First-principles data

At the r2SCAN meta-GGA level, monoclinic BaLiCsP2O7 (space group P21/c) shows a band-gap shift per unit pressure of 109 meV/GPa, a calculated volume deformation potential of the band gap aV of -4.00 eV, a calculated volume deformation potential of the minimum direct band gap of -4.00 eV and a bulk modulus −V(∂P/∂V) of 36.6 GPa. At the r2SCAN+rVV10 level, Sr5MnS6 (space group C2/m) shows a band-gap shift per unit pressure of -58.4 meV/GPa, a calculated volume deformation potential of the band gap aV of 3.35 eV, a calculated volume deformation potential of the minimum direct band gap of 3.50 eV, a logarithmic volume derivative of the magnetic moment of 0.01 and a bulk modulus −V(∂P/∂V) of 57.4 GPa. At the r2SCAN meta-GGA level, monoclinic ZrSrGeO5 (space group C2/c) shows a band-gap shift per unit pressure of 27.3 meV/GPa, a calculated volume deformation potential of the band gap aV of -2.80 eV, a calculated volume deformation potential of the minimum direct band gap of -2.80 eV and a bulk modulus −V(∂P/∂V) of 103 GPa. According to r2SCAN+U, cubic Fe2Cu3CaSb2O12 (space group Pn-3) has a band-gap shift per unit pressure of 5.6 meV/GPa, a calculated volume deformation potential of the band gap aV of -1.13 eV, a calculated volume deformation potential of the minimum direct band gap of -1.99 eV, a logarithmic volume derivative of the magnetic moment of 0.05 and a bulk modulus −V(∂P/∂V) of 203 GPa.